Crystal, Symmetry, System, Method, Remark, Mean electron effective mass [m_e]
BN, P-6m2, +1% uniaxial strain along [1-100], r2SCAN+rVV10, doubtful, 0.75
Ag3TlZrS4, P-43m, on the lattice of Ag3TlTiS4, GGA-PBEsol, -, 0.57
Sn2TiBaO6, P4mm, -, PBEsol+U, -, 0.31
Sn2BiScPb2O9, Cmmm, -, BLYP, -, 0.45